Computed values

When tetragonal InNi3P5 in #127 is calculated with r2SCAN+rVV10, the magnetic moment is 0.0 μB per atom. When monoclinic TiTeF8 in #4 is calculated with r2SCAN+rVV10, the magnetic moment is 0.0 μB per atom.